Simulation summary

Formula & Space group & Case & Functional & Remark & Result \\
\hline
free-standing HfO$_2$ slab (parent phase: polar orthorhombic Pca21, orientation: (001), cation layers: 6) & - & polar axis c, with 1 × (3 O replaced by 2 N) on each face per 26 Å² cell, faces named by its polarization as cut & r²SCAN on r²SCAN+rVV10 geometries & not checked against measurements; the film left that phase as it relaxed, and what it became depends on the search & excess energy normalised to surface area, averaged over both sides, taking the crystal and free NH$_3$ and H$_2$O at 0 K as zero 5.099 J/m^2; energy with respect to the bulk monoclinic (P21/c) phase and isolated NH$_3$ and H$_2$O molecules at 0 K 1451.5 meV per cation; vacuum level difference between the polar faces (positive minus negative) 1.39 eV \\
LaAu2Si2 & I4/mmm & r2SCAN structure & r²SCAN + spin-orbit coupling + Boltzmann transport with a constant mean free path & the same calculation in r2SCAN missed its lab check & ordinary R$_H$ (B ∥ a, B → 0, 295 K) 4.28 ×10⁻¹⁰ m³/C; R$_H$ (ordinary, B → 0, B ∥ c, T = 295 K, negative if electron-like) 2.07 ×10⁻¹⁰ m³/C; orientation-averaged normal Hall coefficient at 295 K (low field, negative for n-type conduction) 3.55 ×10⁻¹⁰ m³/C \\
Si$_3$N$_4$ & P6$_3$/m, No. 176 & β-Si$_3$N$_4$ type, (11$\bar{2}$0) biaxial tension with equal in-plane strains, zero stress along the plane normal & r2SCAN & past the peak, where the crystal may have given way; past the first instability in r2SCAN & in-plane Cauchy stress (σ$_1$ + σ$_2$)/2 under 21% biaxial strain 50.0 GPa \\
Al adatom on a D0_22-structured Al$_3$Nb(110) slab terminated by Al atoms & - & bulk-truncated surface, most stable termination & RPBE & the same calculation in r2SCAN missed its lab check on pure metals' adatoms & migration barrier parallel to [$\bar{1}$10] 0.84 eV; activation energy for diffusion along [$\bar{1}$10] (formation + migration), stoichiometric crystal at 300 °C 1.41 eV; diffusion barrier E$_m$ perpendicular to [$\bar{1}$10] 0.94 eV; diffusion activation energy normal to [$\bar{1}$10], including the defect formation energy, for the stoichiometric crystal at 300 °C 1.51 eV \\
protonolysis reaction NbF$_5$(g) + N$_2$H$_4$(g) → Nb(NH$_2$NH)F$_4$(g) + HF(g) & - & - & ωB97M-V//ωB97X-D3(BJ) & this method missed its lab check on activation energies; the saddle lies below the separated products & enthalpy of activation at 298 K (singlet pathway, from separated reactants) 11.4 kJ/mol \\
gas-phase addition of BH$_3$ to MoOCl$_4$ to form MoH(BH$_2$O)Cl$_4$ & - & - & r²SCAN-D4//ωB97X-D3(BJ) & not checked against measurements; one step's saddle wasn't found in DFT & relative enthalpy ΔH of the singlet TS in step 1 of 2 at 298 K (separated reactants as zero) -5.1 kJ/mol \\
α-cristobalite SiO$_2$(101) with 4.9 single Si-OH groups per nm² & - & reaction O-SiH3* + H2O2 → O-SiH2(OH)* + H2O (oxidant's insertion; following O-H* + SiH3(NiPr2) → O-SiH3* + HNiPr2; the grafted Si is bonded to one O of the surface), 1.63 nm² simulation cell & r²SCAN+rVV10 & not checked against measurements & pre-reaction adsorption energy, negative when bound -0.70 eV; reaction energy ΔE, separated reactants → separated products -5.05 eV; E$_{rxn}$ with the gaseous product still adsorbed, relative to the separated reactants -5.51 eV; energy needed to release the adsorbed product into the gas phase 0.46 eV \\
reaction Ru(PhEt)* + O* → Ru* + cyclo[C(CH2CH3)(O)CHCHCHCHCH]* on Ru(0001) & - & PhEt: ethylbenzene & optB88-vdW//rev-vdW-DF2 & this method puts whole depositions too far uphill & reaction energy relative to isolated adsorbed species, without coadsorbate interactions 1.14 eV \\
ZnGaInO$_4$ & P2/m, No. 10 & osmium replacing gallium ($\mathrm{Os_{Ga}}$), Ga and Zn ordered in rows, charge +2, spin 1/2, about Cs symmetry, nucleus: Zn with 4 O at 1.92 to 2.05 Å, 3.26 Å from the atom with the most spin, mean of 2 alike & DD-PBE0 on HSE06 geometries & the isotropic part lacks core polarization & ⁶⁷Zn isotropic hyperfine interaction A$_{iso}$ 6.39 MHz; b(⁶⁷Zn) (hyperfine convention A∥ = a + 2b) 0.39 MHz \\
clean RuAl(110) & - & O atom (in C8H10O2Ru; bonded to C, and to Ru of the surface; one of 2 alike) of reacted tricarbonyl(2,3-dimethylbutadiene)ruthenium (split into C8H10O2Ru (on Al and Ru) and CO (on Ru)), adsorbate coverage of 1.00 per nm² & r²SCAN ΔSCF on r²SCAN+rVV10 geometries & not checked against measurements; other products may be lower & O 1s binding energy shift vs. C-bonded O in gaseous Ru(dmbd)(CO)$_3$ after adding the work function of the surface without the adsorbate -3.72 eV; initial-state part of the O 1s shift (relative to O bonded to C in gaseous Ru(dmbd)(CO)3, after adding the adsorbate-free surface's work function) -0.67 eV; final-state (screening) part of the O 1s shift (relative to O bonded to C in gaseous Ru(dmbd)(CO)3, after adding the adsorbate-free surface's work function) -3.05 eV \\
a-Al$_2$O$_3$ (7.2 OH/nm²) & - & reaction O-H* + SiH4 → O-SiH3* + H2, at a gas pressure of 10 Pa, in a 1.11 nm² simulation cell & transition-state theory on rev-vdW-DF2//r²SCAN+rVV10 & this method missed its lab check on sticking probabilities; a higher saddle may lie on the way; an unconfirmed saddle; an upper limit; from a constrained structure, not a true saddle; includes a surface proton's move; one patch of a glass that a learned potential made; other bonds change too; the slab has a lower form & Arrhenius activation energy E$_a$ with the adsorbed state as initial state, T = 250 °C 0.64 eV; log10 of the first-order rate constant for reaction of the adsorbed species, in s⁻¹, at 250 °C 5.4 \\
one Co adatom on unsupported graphene with one missing C atom, under 6% biaxial tension & - & - & RPBE on r²SCAN+rVV10 geometries & not checked against measurements; leaving the opening costs more & through-sheet diffusion barrier from where the atom lands 1.17 eV \\
amorphous In-Ga-Zn oxide (In:Ga:Zn = 1:3:2) & - & Ga atom (bonded to 5 O; 3.51 Å from the defect) at an O vacancy (charge +2; the missing O was bonded to 2 In and 1 Zn; nearest metals In at 2.2 Å, In at 2.5 Å, Zn at 2.7 Å, Ga at 3.4 Å and Ga at 3.5 Å) & r2SCAN & not checked against measurements; a learned potential made the glass; includes a lasting rearrangement of the glass; without the cell's charged background, about 0.2 eV higher per unit of positive charge; with the core hole its sign may differ & initial-state Ga 1s core-level binding energy shift relative to the Ga average in the defect-free film 0.34 eV; initial-state Ga 1s core-level shift (CLS) from the same atom's binding energy in the pristine structure 0.45 eV \\
Si$_{0.5}$Ge$_{0.5}$(100)(2×1) with one Cl per dimer atom & - & etch step (*Ge)(*GeCl)(*Si)SiCl + HCl(g) → (*Ge)(*GeCl)SiCl2 + *SiH (HCl breaking the Si-Si back bond), in-plane supercell area: 1.22 nm2 & rev-vdW-DF2//r²SCAN+rVV10 & not checked against measurements; one random arrangement of the alloy & binding energy of the reactant on the surface before reaction (negative if bound) -0.14 eV; energy change from the separated reactants to the product -0.06 eV \\
SiI$_3$CH$_3$ on the Si-terminated PtSi(011) surface (axes b < a < c) & - & - & detailed balance with unit sticking on optB88-vdW//rev-vdW-DF2 & the same calculation in rev-vdW-DF2 missed its lab check on binding energies & common logarithm of the desorption rate coefficient k$_{des}$ in s⁻¹ at 200 °C 9.2; common logarithm of the desorption rate coefficient k$_{des}$ in s⁻¹ at 300 °C 10.5; common logarithm of the desorption rate coefficient k$_{des}$ in s⁻¹ at 400 °C 11.5 \\
antipolar Pbca ZrO$_2$ co-doped with 12.5% Ta on the cation sublattice and 6.25% N on the anion sublattice & - & unstressed, disorder represented by a single Zr$_{28}$Ta$_4$O$_{60}$N$_4$ quasirandom cell & HSE06 on r²SCAN+rVV10 geometries & not checked against measurements & energy referenced to the polar Pca21 structure -1.7 meV per formula unit \\
gas-phase dissociative electron attachment e⁻ + AlMe(OH2) → Al(OH2) + CH3⁻ & - & - & B2GP-PLYP-D3(BJ)//ωB97X-D3(BJ) & not checked against measurements; a structure keeps a stray imaginary mode & reaction threshold energy from thermochemistry at 0 K 2.98 eV \\
3C-SiC & F$\bar{4}$3m, No. 216 & aluminum interstitial ($\mathrm{Al_{i}}$), net charge +3 e & PBEsol & - & diagonal element of the isotropic on-site force-constant matrix of Al 29.9 eV/Å² \\
electron-induced heterolytic cleavage Si(CF$_3$)Cl → Si(CF$_3$)⁺ + Cl⁻ with isomerization of the cation in the gas phase & - & - & ωB97M-V//ωB97X-D3(BJ) & not checked against measurements & reaction threshold energy from thermochemistry at 0 K 7.37 eV \\
HNMe2 adsorbed on Si(100)-(2×1), with one NH2 and one H on each dimer, and every NH2 on the same side of the row & - & molecular adsorbate, areal density 0.85 nm⁻² & ωB97M-V//r²SCAN+rVV10 & not checked against measurements & adsorbate binding energy E$_b$ (more negative = stronger binding) -0.48 eV \\
the reaction (CH3)2NNH2* → CH3N(CH2)NH2* + H* on Mo(110) & - & - & r²SCAN+rVV10//rev-vdW-DF2 & not checked against measurements & reaction energy relative to isolated adsorbed species, without coadsorbate interactions -0.89 eV \\
RuScGe & P$\bar{6}$2m, No. 189 & geometry optimized at the r²SCAN level & r²SCAN + Boltzmann transport with a constant mean free path & not checked against measurements & transverse orbital magnetoresistance Δρ/ρ at Bλ = 100 T nm (averaged over three axes) 0.82 %; transverse orbital magnetoresistance Δρ/ρ at Bλ = 1000 T nm (averaged over three axes) 40 %; orbital Δρ/ρ (B ∥ I, three-axis average, Bℓ = 100 T nm) 0.52 %; orbital Δρ/ρ (B ∥ I, three-axis average, Bℓ = 1000 T nm) 21 % \\
C & Fd-3m & Nb on C's site, charge -1, 2 unpaired electrons, no free-carrier scattering, 1e20 defects/cm³ & r²SCAN + T-matrix and Boltzmann transport & this method missed its lab check on dopants that give free carriers; leaves out scattering by the defect's spin or reorientation & phonon thermal conductivity at room temperature with the defect's mass mismatch but unchanged force constants 558 W/m·K; κ$_L$ (300 K, defect IFC perturbation only) 645 W/m·K \\
Ir(CH$_2$CHCH$_2$)$_2$(CH$_2$CHCH)(a) → Ir(CH$_2$CHCH$_2$)$_2$(a) + CH$_2$CHCH(a) on the iridium (211) surface & - & - & harmonic transition-state theory on r²SCAN+rVV10//rev-vdW-DF2 & the same calculation in rev-vdW-DF2 missed its lab check on barriers & log10 of the forward rate coefficient in s⁻¹ at 200 °C 11.0; log10 of the forward rate coefficient in s⁻¹ at 300 °C 11.4; log10 of the forward rate coefficient in s⁻¹ at 400 °C 11.7; log10(k$_{rev}$/s⁻¹) at 300 °C, per site at unit coverages 3.8 \\
free-standing Hf$_{0.5}$Zr$_{0.5}$O$_2$ slab (parent phase: polar orthorhombic Pca21, orientation: (010), cation layers: 2) & - & P ∥ c, alternating Hf/Zr planes, unpassivated & r²SCAN+rVV10 & not checked against measurements; the film left that phase as it relaxed, and what it became depends on the search & surface excess energy per unit area relative to the parent crystal, averaged over both sides 1.962 J/m^2; excess energy over the monoclinic bulk crystal (space group P21/c) 1665.4 meV per cation; absolute electrostatic potential energy difference between the vacuum regions on either side of the slab 0.00 eV \\
GaSb & F$\bar{4}$3m, No. 216 & glide on (111) with slip vector 1/2[1$\bar{1}$0], on the shuffle plane, slip plane stretched equibiaxially by 2% & r2SCAN & not checked against measurements & unstable stacking energy, atoms relaxed only perpendicular to the fault plane 1082 mJ/m²; normalised shear displacement at the peak of the γ-line, out-of-plane relaxation only 0.5; peak restoring shear stress from the GSFE curve, normal-only relaxation 8.34 GPa \\
breakdown of CCCC already adsorbed on Si-terminated NiSi$_2$(111) into CCC* and adsorbed C & - & - & harmonic transition-state theory on rev-vdW-DF2 & this method missed its lab check on barriers; the surface itself rearranges; a much lower path may exist & log10 of the forward rate coefficient in s⁻¹ at 200 °C -10.2; log10 of the forward rate coefficient in s⁻¹ at 300 °C -6.0; log10 of the forward rate coefficient in s⁻¹ at 400 °C -3.1 \\
gas-phase elimination of an atomic hydrogen anion from AsH(NH$_2$)⁻ to leave As(NH$_2$) & - & - & ωB97M-V//ωB97X-D3(BJ) & not checked against measurements; a ground state's spin is unsure & energy of dissociation at 0 K 2.90 eV \\
amorphous oxide with a metal composition of In:Ga:Zn = 2:1:1 & - & O atom (bonded to 2 In, 1 Ga and 1 Zn at 1.85 to 2.33 Å), non-defective cell, melt-quench realization 2 & r²SCAN with semicore states & such values missed their lab check; a learned potential made the glass & ¹⁷O quadrupole coupling constant (C_Q) -2.63 MHz \\
Σ7 (321)[-111] symmetric tilt grain boundary in CsCl-type IrAl & - & - & PBEsol + Landauer transport & the same calculation in r2SCAN missed its lab check on pure metals' clean boundaries & ASR (area-specific resistance) 5.70 fΩ m²; mean reflection coefficient for electrons 65.1 %; areal Landauer conductance 0.1142 ×10¹⁵ S/m² \\
β-Ga$_2$O$_3$ & C2/m, No. 12 & chlorine replacing oxygen ($\mathrm{Cl_{O}}$), threefold-coordinated O site with two octahedral Ga neighbors, charge state +1, free-carrier scattering neglected, defect concentration 1×10²⁰ cm⁻³, 300 K, RTA & r²SCAN + T-matrix and Boltzmann transport & this method missed its lab check on dopants that give free carriers; the defect's scattering is probably a little low & 50% accumulation frequency of the lattice thermal conductivity 2.1 THz; mean free path below which phonons carry 50% of the heat 87 nm \\
bare C54-TiSi2(001) & - & surface Ti atom (bonded to 8 Si, and to F of the adsorbate; 0.1 Å above the adsorbate-free surface's top heavy atom; one of 4 alike) beside reacted MoF6 (split into F4Mo (on Si and Ti) and 2 × F (on Ti)), coverage 0.64 per nm² & PBEsol ΔSCF on r²SCAN+rVV10 geometries & its lab check passed, but had no case like this; the thin slab distorts; the surface is metastable, as it has a lower form; other products may be lower & Ti 2p3/2 relative binding energy (substrate line set to zero) 0.87 eV \\